Q: What does HSE06 hybrid DFT give for an Al–Ca defect pair (Al_{Zr}–Ca_{Zr}) in monoclinic ZrO2 (space group P2_1/c)?
A: The total magnetisation (charge state -3) is 0 Bohr magnetons.

Task: estimate the r2SCAN with HSE06 band edges result for interstitial N (N_{i}) in 4H-AlN (remark: further charges may be stable).
Answer: no-phonon line energy for hole trapping by the defect in charge state -1 2.78 eV, relaxation energy E_rel (hole capture, initial charge -1) 1.12 eV, mean phonon energy ħω for hole capture at q = -1 72 meV, HR factor S, lower limit (h⁺ capture, charge state -1) 15.4, classical NMP hole-capture barrier (initial charge state -1) 0.62 eV and luminescence band maximum for radiative capture of a hole by the defect with charge -1 1.66 eV

Task: estimate the r2SCAN+rVV10 result for the (101) surface of BaSrMnSe3 (space group Pnma) (ending in Sr over 2 Se and BaSe).
Answer: calculated band gap at the surface 1.85 eV

Task: estimate the r2SCAN with HSE06 band edges result for a C atom occupying a N lattice site (C_{N}) in YSc2N3 (space group P-3m1) (site 1b at 0 0 0.5).
Answer: (0/-) defect level above the top of the valence band 0.47 eV and (0/-) defect level below the bottom of the conduction band 0.45 eV

Task: estimate the r2SCAN meta-GGA result for a B–Fe defect pair (B_{Si}–Fe_{i}) in diamond cubic Si (space group Fd-3m).
Answer: pairing energy for (B_{Si}-Fe_{i})^0 from B_{Si}^- + Fe_{i}^+ (positive = bound) 0.70 eV

Q: What does HSE06 hybrid DFT give for the SrFeF5(001) surface (space group P2_1/c) (outermost layer F, subsurface F and F, from the bulk band edges)?
A: The electron affinity is 4.3 eV.

Q: What does r2SCAN+rVV10 give for the Pr4N2Te3(101) surface (space group Pnma) (outermost layer 2 Te, subsurface Te) (remark: 4f levels left out)?
A: The average surface stress (fxx + fyy)/2 (positive in tension) is 0.9 N/m.

Q: What does r2SCAN+rVV10 give for Pd5SnTe2 (space group I4/mmm)?
A: The monolayer strain on release from the crystal is 0.2 %, the interlayer distance in the bulk crystal is 9.83 Å and the shortest interlayer contact is 3.75 Å.

Task: estimate the r2SCAN+rVV10 result for Pb2HgO2Cl2 (space group C2/m).
Answer: electron affinity of the monolayer 2.95 eV, vertical distance between the top and bottom atoms of a layer 4.31 Å, interlayer distance in the bulk crystal 6.57 Å and shortest interlayer contact 3.39 Å

Q: What does HSE06 hybrid DFT give for interstitial Si in BaSi7N10 (space group Pc)?
A: The (2+/+) defect level above the top of the valence band is 2.72 eV, the (2+/+) defect level below the bottom of the conduction band is 2.55 eV, the (+/0) defect level above the top of the valence band is 3.36 eV, the (+/0) defect level below the bottom of the conduction band is 1.91 eV, the (0/2-) defect level above the top of the valence band is 4.15 eV and the (0/2-) defect level below the bottom of the conduction band is 1.13 eV.

Q: What does r2SCAN meta-GGA give for a neutral N monovacancy (V_{N}) in MAX-phase Ti2GaN (N-rich)?
A: The E_f (unrelaxed) is 5.11 eV.

Q: What does r2SCAN meta-GGA give for the CaMo6S8(10-11) surface (space group R-3) (outermost layer Ca, subsurface S and, on the other side, outermost layer S, subsurface MoS)?
A: The averaged surface energy E_surf is 0.59 J/m2 and the average isotropic surface stress (positive = tensile) is -0.9 N/m.

Q: What does HSE06 hybrid DFT give for antisite Ba on the In sublattice (Ba_{In}) in Ba3InSe4Br (space group I4/mcm)?
A: The (3+/+) defect level above the top of the valence band is 0.62 eV, the (3+/+) defect level below the bottom of the conduction band is 2.53 eV, the (+/-) defect level above the top of the valence band is 1.00 eV and the (+/-) defect level below the bottom of the conduction band is 2.15 eV.

Task: estimate the r2SCAN meta-GGA result for the Ca5Nb4O15(0001) surface (space group P-3m1) (outermost layer Ca, subsurface 3 O).
Answer: Δz of surface Ca (positive away from the slab center) -0.66 Å

Task: estimate the HSE06 hybrid DFT result for W interstitial migration in zinc-blende AlAs (neutral charge state) (remark: At the highest saddle the closed shell isn't the lowest electronic state; If the spin changes on the way, to 2 unpaired electrons, the barrier in r2SCAN could be as low as 2.65 eV).
Answer: ΔEm for 3D migration 2.98 eV

Q: What does r2SCAN+rVV10 with HSE06 band edges give for antisite S on the Sb sublattice (S_{Sb}) in La3SbS6 (space group Cmc2_1) (remark: further charges may be stable)?
A: The unpaired electron number in the q = 0 state is 1 and the unpaired electron number in the q = -1 state is 0.00.